- Ag2NiInF8 (silver nickel indium fluoride) in P2/m: r2SCAN+U vibrational Helmholtz energy A_vib at 50 K 41 meV/atom, vibrational Helmholtz energy A_vib at 100 K 38 meV/atom, vibrational Helmholtz energy A_vib at 200 K 21 meV/atom, vibrational Helmholtz energy A_vib at 298 K -5 meV/atom, vibrational Helmholtz energy A_vib at 600 K -126 meV/atom, vibrational Helmholtz energy A_vib at 1000 K -345 meV/atom